Computed values

RuLa₂ (C2/m, #12) / r2SCAN+rVV10 / formation energy: -0.24 eV/atom